Computed values

Calculations on the reaction CoCp(CO)2 → Co(C5H5)(CO)* + CO* (CoCp(CO)2 = dicarbonyl(cyclopentadienyl)cobalt) at a full inhibitor layer of acetic acid (bound by AcOH → C2H3O2* + ½ H2; 6.7 per nm²), less one molecule per cell, on pristine Cu(111) (1.48 nm² cell) with optB88-vdW//r2SCAN+rVV10 (remark: not checked against measurements; the inhibitors move aside, over an unknown barrier) yield a transition-state energy referenced to the reactants at infinite separation of 1.14 eV, an activation barrier from the adsorbed state of 1.92 eV, a transition-state destabilization by the inhibitor (positive if raised), inhibited minus uninhibited surface at their respective best sites of 1.77 eV and an adsorbed-product state energy with respect to the isolated reactants of 0.77 eV.
Calculations on the reaction O-H* + Hf(NEtMe)4 → O-Hf(NEtMe)3* + HNEtMe (Hf(NEtMe)4 = tetrakis(ethylmethylamido)hafnium) on amorphous HfO2 with 6.7 OH per nm² (1.19 nm² cell, gas at 10 Pa) with transition-state theory on HSE06-D3(BJ)//r2SCAN+rVV10 (remark: r2SCAN+rVV10 missed its lab check on sticking probabilities; an upper limit; one patch of a glass that a learned potential made) yield a log10 of the reactive sticking coefficient at 250 °C of 0.0.
Calculations on tetrakis(dimethylamido)hafnium adsorbed on a full inhibitor layer of aniline (bound by aniline → C6H6N* + ½ H2; 3.9 per nm²) on 0.50 ML O/Mo(110) in the (2×1) phase (3-fold hollow sites) (1.82 nm² cell) with r2SCAN+rVV10 (remark: not checked against measurements) yield an adsorption energy for molecular (undissociated) adsorption, negative if favourable of -0.81 eV.
With HSE06-D3(BJ)//r2SCAN+rVV10, we obtain for the reaction C8H11O3Si* + H2 → C8H12O3Si + H* at a full inhibitor layer of trimethoxy(phenyl)silane (bound by SiPh(OMe)3 + H* → SiC8H11O2* + CH4O; 1.8 per nm²) on OH-terminated amorphous Al₂O₃ (7.2 OH nm⁻²) (1.11 nm² cell) (remark: r2SCAN+rVV10 missed its lab check on layers' densities and losses; one patch of a glass that a learned potential made; other bonds change too; the slab has a lower form) an adsorbed-product state energy with respect to the isolated reactants of 1.13 eV, a reaction energy from the separated reactants to the separated products of 3.04 eV and an energy required to desorb the gaseous product of 1.91 eV.
Calculations on the reaction Ir(MeCp)(chd) → Ir(chd)* + MeCp* (Ir(MeCp)(chd) = (1,3-cyclohexadiene)(methylcyclopentadienyl)iridium) on pristine Ru(0001) (1.01 nm² cell, gas at 10 Pa) with transition-state theory on r2SCAN+rVV10 (remark: this method missed its lab check on sticking probabilities; a higher saddle may lie on the way; crowded by its periodic images; the adsorbed molecule has a nearly broken bond) yield an activation energy for reaction out of the adsorbed state from the Arrhenius equation at 250 °C of 0.43 eV, a log10 of the forward prefactor in s⁻¹ at 250 °C, with the adsorbed state as the initial state of 14.2 and a lg(k/s⁻¹) for the reaction starting from the adsorbed state, 250 °C of 10.1.
Calculations on the reaction O-H* + Hf(NEtMe)4 → O-Hf(NEtMe)3* + HNEtMe (Hf(NEtMe)4 = tetrakis(ethylmethylamido)hafnium) on SiO₂(101) (α-cristobalite, 4.9 single SiOH/nm²) (1.63 nm² cell, gas at 10 Pa) with transition-state theory on r2SCAN+rVV10 (remark: this method missed its lab check on sticking probabilities; an upper limit; no saddle was found) yield a log10 of the reactive sticking coefficient at 250 °C of 0.0.
Calculations on the reaction C5H7N2* + H2O → IMe + OH* at a full inhibitor layer of 1,3-dimethylimidazol-2-ylidene (bound by IMe → C5H7N2* + ½ H2; 3.4 per nm²) on bare W(110) (1.48 nm² cell) with r2SCAN+rVV10 (remark: other bonds change too) yield a H–C separation at the saddle point for the bond that forms of 1.42 angstrom, a dTS(O–H) of the bond cleaved in the reaction of 1.17 angstrom, a C-W interatomic distance at the TS geometry (min. of 3 bonds broken in the reaction) of 2.18 angstrom, a longest carbon–tungsten distance in the transition state among the 3 such bonds broken in the reaction of 3.50 angstrom, a lower limit of the transition-state imaginary frequency of 1001 cm^-1 and a zero-point energy correction to the transition-state energy relative to the separated reactants of -0.02 eV.
With transition-state theory on optB88-vdW//r2SCAN+rVV10, we obtain for bis(N,N'-diisopropylacetamidinato)manganese adsorbed on pristine TiN(100) (1.78 nm² cell, gas at 10 Pa) (remark: not checked against measurements) a log10 of the equilibrium fractional coverage of the molecular (non-dissociated) precursor state at 250 °C, ignoring its reactions of 0.0.
With transition-state theory on HSE06-D3(BJ)//r2SCAN+rVV10, we obtain for the reaction O-[C4H12NSi]* + MoCl5 → O-MoCl4* + [C4H12NSi]Cl at a full inhibitor layer of bis(dimethylamino)dimethylsilane (bound by SiMe2(NMe2)2 + H* → SiC4H12N* + C2H7N; 2.0 per nm²) on β-Si₃N₄(0001) slab carrying 6.0 OH and 6.0 NH surface groups per nm² (1.50 nm² cell, gas at 10 Pa) (remark: not checked against measurements; an unconfirmed saddle; its electronic state is in doubt; the separated products may be too high; the slab has a lower form; with estimated vibrations) a log10 of the net rate per site in s⁻¹ at 250 °C, for this reaction in the absence of competing ones of -32.0, a log10 of the net rate per site in s⁻¹ at 400 °C, for this reaction in the absence of competing ones of -25.0 and a log10 of the net rate per site in s⁻¹ at 550 °C, for this reaction in the absence of competing ones of -20.5.
Calculations on aniline adsorbed on bare TaN(100) (cubic, distorted) (1.54 nm² cell, gas at 10 Pa) with transition-state theory on rev-vdW-DF2//r2SCAN+rVV10 (remark: not checked against measurements; a structure isn't fully relaxed; its electronic state is in doubt; the ideal slab's distortion is peculiar to this cell) yield a log10 of the equilibrium fractional coverage of the molecular (non-dissociated) precursor state at 250 °C, ignoring its reactions of 0.0.
With HSE06-D3(BJ)//r2SCAN+rVV10, we obtain for the reaction O-H* + MoOCl4 → O-MoCl4(OH)* on hydroxylated rutile SnO₂(110) carrying 4.7 terminal OH per nm² and 4.7 bridging OH per nm² (1.29 nm² cell) (remark: not checked against measurements; other bonds change too; sensitive to the slab's thickness) an adsorbed-product state energy with respect to the isolated reactants of -0.54 eV.
Calculations on bis(ethylcyclopentadienyl)ruthenium adsorbed on a full inhibitor layer of aniline (bound by aniline → C6H6N* + H*; 2.7 per nm²), less one molecule per cell, on bare NiSi(010) slab cut from the Pnma cell with b as its shortest edge (1.13 nm² cell) with transition-state theory on optB88-vdW//r2SCAN+rVV10 (remark: not checked against measurements; crowded by its periodic images; the slab has a lower form; with estimated vibrations) yield an Arrhenius activation energy of molecular desorption at 250 °C of 1.38 eV, a log10 k_des (k_des in s⁻¹) for desorption of the intact molecule at 150 °C of 1.8, a log10 k_des (k_des in s⁻¹) for desorption of the intact molecule at 250 °C of 4.9 and a log10 k_des (k_des in s⁻¹) for desorption of the intact molecule at 350 °C of 7.1.
Calculations on the reaction O-[C3H9Si]* + Ru(EtCp)2 → O-Ru(EtCp)* + [C3H9Si]EtCp (Ru(EtCp)2 = bis(ethylcyclopentadienyl)ruthenium) at a full inhibitor layer of (dimethylamino)trimethylsilane (bound by SiMe3(NMe2) + H* → SiC3H9* + C2H7N; 2.5 per nm²) on amorphous RuO₂ film on Ru(0001) bearing 3.8 OH/nm² (model of the native oxide on Ru) (1.57 nm² cell, gas at 10 Pa) with transition-state theory on optB88-vdW//r2SCAN+rVV10 (remark: not checked against measurements; from a constrained structure, not a true saddle; its electronic state is in doubt; one patch of a glass that a learned potential made; with estimated vibrations) yield a lg(k/s⁻¹) for the reaction starting from the adsorbed state, 250 °C of -28.0.
With transition-state theory on optB88-vdW//r2SCAN+rVV10, we obtain for the reaction O-[C3H9Si]* + Hf(NMe2)4 → O-Hf(NMe2)3* + [C3H9Si]NMe2 (Hf(NMe2)4 = tetrakis(dimethylamido)hafnium) at a full inhibitor layer of (dimethylamino)trimethylsilane (bound by SiMe3(NMe2) + H* → SiC3H9* + C2H7N; 3.4 per nm²) on OH/H-terminated Si(100)-(2×1) (one of each per dimer, all OH on the same side of the dimer row) (1.18 nm² cell, gas at 10 Pa) (remark: not checked against measurements; from a constrained structure, not a true saddle; the final products' energy is unknown; with estimated vibrations) a log10 of the net rate per site in s⁻¹ at 150 °C, for this reaction in the absence of competing ones of -50.4, a log10 of the net rate per site in s⁻¹ at 250 °C, for this reaction in the absence of competing ones of -41.8 and a log10 of the net rate per site in s⁻¹ at 350 °C, for this reaction in the absence of competing ones of -35.9.
Calculations on the reaction HfCpCl3 → Hf(C5H5)Cl2* + Cl* (HfCpCl3 = trichloro(cyclopentadienyl)hafnium) on pristine Co(0001) (0.84 nm² cell, gas at 10 Pa) with transition-state theory on optB88-vdW//r2SCAN+rVV10 (remark: r2SCAN+rVV10 missed its lab check on sticking probabilities; the product can fall back, so it assumes a further step that takes 1 s) yield a log10 of the net rate per site in s⁻¹ at 150 °C, for this reaction in the absence of competing ones of 3.1, a log10 of the net rate per site in s⁻¹ at 250 °C, for this reaction in the absence of competing ones of 2.5, a log10 of the net rate per site in s⁻¹ at 350 °C, for this reaction in the absence of competing ones of 1.0 and a log10 of the net rate per site in s⁻¹ at 450 °C, for this reaction in the absence of competing ones of -1.0.
Calculations on the reaction Ru(tmm)(CO)3 → RuC7H6O3* (in which the surface's O-H bond parts; Ru(tmm)(CO)3 = tricarbonyl(trimethylenemethane)ruthenium) on (0001)-oriented hexagonal La₂O₃ with a hydroxyl-terminated surface carrying 10.0 OH sites per nm² (1.20 nm² cell) with r2SCAN+rVV10 (remark: this method missed its lab check on barriers; includes a rearrangement of the surface; the slab has a lower form; the surface has many forms, and lower ones may exist) yield an activation barrier from the adsorbed state of 0.57 eV.